Formula & Symmetry & Case & Theory & Result \\
\hline
Na2Al2Po3Te & Fmm2 & - & PET-MAD-S 1.6 (machine-learned potential) & bulk modulus K 23 GPa \\
Na3TeH & Pm-3m & - & DD-RSH-CAM & calculated VBM–CBM gap 4.30 eV \\
scandium lead tin oxide Sc2PbSnO6 & R3 & +2% isotropic strain within the (0001) plane & DFT-r2SCAN & total energy per atom referenced to zero strain 9.875 meV per atom; average in-plane normal stress (+ tensile, − compressive) 5.995 GPa \\
ordered In0.8Ga0.2Sb & Imm2 & - & DFT-PBEsol & volume 33.3 Å³/atom \\